Ba3Ti2S6 (I4/mmm), -1% biaxial strain in the (001) plane by r2SCAN meta-GGA (remark: doubtful) => volume 25.5 Å³ per atom
CaLiLuIn (F-43m) by HSE06 hybrid DFT => elastic constant C44 40.74 GPa, Poisson's ratio (Hill average) 0.200, longitudinal speed of sound in a polycrystal 3.886 km/s, transverse speed of sound in a polycrystal 2.379 km/s, elastic Debye temperature 262.6 K
Rh2PtCoAl4 (R-3m) by r2SCAN meta-GGA (remark: without LO-TO splitting) => highest zone-center phonon 340 cm⁻¹
TiHfN (No. 156) by PET-OMat-S (machine-learned potential) (remark: without LO-TO splitting) => highest zone-center phonon 509 cm⁻¹
Al2Ga5SbAs6 (No. 160), +3% [11-20] uniaxial strain, lateral dimensions fixed by HISS+SOC => theoretical band gap 0.58 eV
GaCd2AuTe4 (No. 121) by GGA-PBEsol => volume 31.7 Å³ per atom
IrZrLiSi (No. 216) by GGA-PBEsol => static dielectric constant 28.1
Zn3Pt (No. 187) by r2SCAN meta-GGA => resistivity times mean free path, ρλ (in the basal plane) 10.06 10⁻¹⁶ Ω m², resistivity times mean free path, ρλ (along c) 9.331 10⁻¹⁶ Ω m²
Cd5PbSe6 (No. 12) by DFT-LDA => theoretical band gap 0.00 eV
CuScMg2 (No. 99) by SCAN+rVV10 => theoretical band gap 0.00 eV
FeV5 (No. 65) by HISS => volume 12.3 Å³ per atom
CuAgCdSiS2Te2 (C2) by rev-vdW-DF2 (remark: without LO-TO splitting) => highest zone-center phonon 421 cm⁻¹
ScGeTe (No. 129) by r2SCAN meta-GGA => density of states within about 0.2 eV of the Fermi level 0.428 states/eV per atom
Rb2KInBr4 (P2/m) by rMS-RPBEl (remark: doubtful) => hole mass (harmonic mean over directions) 2.930 m_e
lithium niobate-type ZnGeO3, [1-100]–[11-20] shear strain: +1.8% by GGA-PBEsol (remark: without LO-TO splitting) => highest zone-center phonon 715 cm⁻¹
GaIn4AsSb4 (No. 160), at 4.5 gigapascals by GGA-PBEsol => lowest optical phonon at the zone centre (negative if imaginary) 20.89 cm⁻¹
WNb4 (C2/m) by vdW-DF2 => theoretical band gap 0.00 eV
Al2Ag2SSe3 (No. 5) by DFT-LDA => electron effective mass 0.14 electron masses
Fe2Al3 (I4/mmm) by N12 => theoretical band gap 0.00 eV
full-Heusler AlFe2Ta (No. 225), (110) biaxial strain, ε∥ = +2.4%, ε⊥ = 0 by mBEEF => energy relative to the unstrained cell 24.00 meV/atom, mean in-plane stress, positive in tension 12.49 GPa
Fe7MnN2 (No. 139) by MS0 (remark: not the ground state) => density of states within about 0.2 eV of the Fermi level 0.523 states/eV per atom, spin polarisation near the Fermi level -52.61 %, largest spin moment on one atom 3.218 μB
RbRaF6 (Pm-3), +1% uniaxial strain along [001] by PET-MAD-S 1.6 (machine-learned potential) (remark: doubtful: the cells may differ in a second way, such as a distortion that only some of them made, so their differences needn't come from the stated change; without LO-TO splitting) => highest zone-center phonon 294 cm⁻¹
NiCo2Ta (No. 123) by LDA (VWN) => magnetic moment 0.16 μB per atom
Bi2O2Se (No. 139), [001]–[110] shear strain: +4.5% by HSE06 hybrid DFT => theoretical smallest direct gap 2.197 eV, energy relative to the unstrained cell 1.490 meV/atom, shear stress 0.669 GPa